First-principles data

When the (100) facet of YAlSi [Cmcm] (6.0 Å thick film) is calculated with GGA-PBEsol, the near-Fermi-level density of states (DOS, window half-width ≈ 0.2 eV) is 0.464 states/eV per atom.